Computed values

Ac₂FePuO₈ (space group P1̄, no. 2)
functional: r2SCAN+U
hole effective mass m_h* at 6° to the [011̄] axis: 4.4 m₀
hole effective mass m_h* at 17° to the [110] axis: 7.3 m₀
hole effective mass m_h* at 23° to the [11̄1̄] axis: 11 m₀

Ca8Ir2Ag (space group Cm)
functional: r²SCAN
average Ca Bader charge: 1.14 e
average Ir Bader charge: -3.47 e
average Ag Bader charge: -2.21 e

TlHg2MnCl8 (space group P-1)
functional: r2SCAN+U+rVV10
E_form: -0.98 eV/atom

BaTe₃ (barium tritelluride) (space group Pmma, no. 51)
functional: r2SCAN+rVV10
theoretical electronic band gap: 0.00 eV

La₂Zn₄Ga₃Si (space group P4̄m2, no. 115)
functional: r²SCAN
mean imaginary dielectric constant ε₂ due to interband transitions at wavelengths of 800 to 2500 nm: 42

SrSO₄ (strontium sulphate) (space group P6₄22, no. 181)
functional: r²SCAN
average Sr Bader charge: 1.72 e
average S Bader charge: 4.09 e
average O Bader charge: -1.45 e

Cs4Hg3Cl10 (space group I4/mmm)
functional: r2SCAN+rVV10
d_NN(Hg–Cl): 2.59 Å
d_NN(Cs–Cl): 3.43 Å

La₂CuFeO₆ (space group R3̄, no. 148)
functional: r2SCAN+U
lanthanum electric field gradient (V_zz): 7.88 ×10²¹ V/m²
EFG asymmetry (La): 0.00
modulus of the lanthanum nuclear quadrupole coupling e²Qq/h: 39.2 MHz
highest NQR transition frequency for La: 8.41 MHz
copper electric field gradient (V_zz): -0.056 ×10²¹ V/m²
EFG asymmetry (Cu): 0.00